First-principles data

compound, space group, theory, remark, onset of direct absorption at 1 per μm [eV], theoretical onset above band gap [eV], onset of direct absorption at 10 per μm [eV], direct absorption at 589 nm [per μm], efficiency of an ideal solar cell 0.5 μm thick by direct absorption [%]
tetragonal AcNaOSe, "P4/nmm, #129", r2SCAN shifted to the HSE06 gap, -, 3.48, 0.03, 4.04, 0.00, 1.3
monoclinic CeLa2Rb3S6, "C2/m, #12", r2SCAN+rVV10 shifted to the HSE06 gap, -, 3.18, 0.13, 5.37, 0.00, 1.9
tetragonal ClMoO5PRb, "P4/nmm, #129", r2SCAN+U shifted to the HSE06 gap, -, 2.94, 0.09, 4.57, 0.00, 2.9
rhombohedral strontium hafnium sulfide (SrHfS3), "R-3, #148", r2SCAN+rVV10 shifted to the HSE06 gap, -, 3.50, 0.13, 3.55, 0.00, 1.2
Mg2[B2O4(OH)](OH), P21/c, r2SCAN shifted to the HSE06 gap, -, 7.65, 0.16, 8.78, 0.00, 0.0
FrAl5S8, C2/m, r2SCAN shifted to the HSE06 gap, -, 3.57, 0.67, 4.05, 0.00, 1.0
tetragonal Fr3H5Pd, "P4/mbm, #127", r2SCAN shifted to the HSE06 gap, -, 3.60, 0.76, 3.94, 0.00, 1.5
monoclinic sodium iron double molybdate (NaFeMo2O8), "C2/c, #15", r2SCAN+U shifted to the HSE06 gap, -, 3.82, 0.05, 4.38, 0.00, 0.2
monoclinic Ca3Cs2F8, "C2/m, #12", r2SCAN shifted to the HSE06 gap, -, 8.26, 0.20, 9.84, 0.00, 0.0
rhombohedral AsBr6K2Rb, "R3, #146", r2SCAN+rVV10 shifted to the HSE06 gap, -, 3.99, 0.06, 4.04, 0.00, 0.0
monoclinic ClO3TlU, "P2_1/m, #11", r2SCAN+rVV10 shifted to the HSE06 gap, -, 3.57, 0.11, 4.07, 0.00, 1.0
hexagonal ClHMgS, "P6_3mc, #186", r2SCAN+rVV10 shifted to the HSE06 gap, -, 6.02, 1.20, 6.56, 0.00, 0.0
triclinic C30H22Cl2N2O4Pt, "P-1, #2", r2SCAN+rVV10 shifted to the HSE06 gap, -, 3.72, 0.47, 4.04, 0.00, 0.8
monoclinic C2DyO6Rb, "C2/c, #15", r2SCAN shifted to the HSE06 gap, 4f levels left out, 6.97, 0.68, 7.66, 0.00, 0.0
trigonal CdF6NaY, "P3, #143", r2SCAN shifted to the HSE06 gap, -, 7.79, 0.32, 8.14, 0.00, 0.0
monoclinic Br3KLiTl, "P2_1/m, #11", r2SCAN+rVV10 shifted to the HSE06 gap, -, 4.67, 0.25, 4.96, 0.00, 0.0
triclinic vanadium oxydifluoride (VOF2), "P1, #1", r2SCAN+U shifted to the HSE06 gap, -, 3.15, 0.08, 3.49, 0.00, 2.9
rhombohedral NaO12S3ScZn, "R3c, #161", r2SCAN shifted to the HSE06 gap, -, 6.63, 0.16, 6.81, 0.00, 0.0
trigonal manganese(II) hexacyanoferrate(II) (Mn2Fe(CN)6), "P-31m, #162", r2SCAN shifted to the HSE06 gap, -, 5.06, 0.17, 5.23, 0.00, 0.0
tetragonal O6Sc2U, "P4_2/mnm, #136", r2SCAN shifted to the HSE06 gap, -, 3.87, 0.12, 4.86, 0.00, 0.1
monoclinic C3H14N2O11S2U, "P2/c, #13", r2SCAN+rVV10 shifted to the HSE06 gap, -, 4.45, 0.05, 4.63, 0.00, 0.0
triclinic C14H18Cl2CrN2, "P-1, #2", r2SCAN+rVV10 shifted to the HSE06 gap, -, 4.31, 0.43, 4.50, 0.00, 0.0
triclinic AlAs2O7Rb, "P-1, #2", r2SCAN shifted to the HSE06 gap, -, 5.98, 0.54, 6.64, 0.00, 0.0
monoclinic C9H13ClO4, "P2_1, #4", r2SCAN+rVV10 shifted to the HSE06 gap, -, 5.35, 0.17, 5.56, 0.00, 0.0
triclinic C10H7ClN4, "P-1, #2", r2SCAN+rVV10 shifted to the HSE06 gap, -, 3.54, 0.01, 3.58, 0.00, 1.1
triclinic C6H12Cl6N8O2P6, "P-1, #2", r2SCAN+rVV10 shifted to the HSE06 gap, -, 5.57, 0.05, 6.74, 0.00, 0.0
trigonal CaO9Ra3Ta2, "P-3m1, #164", r2SCAN shifted to the HSE06 gap, -, 5.15, 0.25, 5.43, 0.00, 0.0
monoclinic Cl6CoCsY, "C2, #5", r2SCAN+U+rVV10 shifted to the HSE06 gap, -, 4.71, 0.12, 5.84, 0.00, 0.0
monoclinic Rb2S6Tm2Zr, "C2/m, #12", r2SCAN+rVV10 shifted to the HSE06 gap, 4f levels left out, 3.41, 0.64, 3.57, 0.00, 1.4
tetragonal KRb3Te2, "P-4m2, #115", r2SCAN+rVV10 shifted to the HSE06 gap, -, 2.96, 0.25, 3.57, 0.00, 4.6
orthorhombic zirconium dioxide (ZrO2), "Pnma, #62", r2SCAN shifted to the HSE06 gap, -, 5.81, 0.29, 6.11, 0.00, 0.0
BaSeO4, I41/a, r2SCAN shifted to the HSE06 gap, -, 6.50, 0.51, 6.98, 0.00, 0.0